First-principles data

Zr(NMe2)4 adsorbed on hydroxylated bixbyite Y2O3(111), with 3.1 bridging OH per nm², associative (non-dissociative) adsorption at 0.52 nm⁻² by r2SCAN+rVV10 -> shortest N_ads–Y_surf bond distance 2.47 angstrom, shortest Zr_ads–O_surf bond distance 2.26 angstrom, min. d(H···N), H-bond with surface O-H as the donor 1.53 angstrom, maximum adsorption-induced Zr–N bond length change 0.203 angstrom, maximum adsorption-induced C–N bond length change 0.021 angstrom, maximum adsorption-induced C–H bond length change -0.010 angstrom